Calculated properties

Within DFT (PBE), NbBiLi₂O₆ in Amm2 (ε = +3% along [010], all other strain components zero) is found to have a theoretical band gap E_g of 0.4 eV.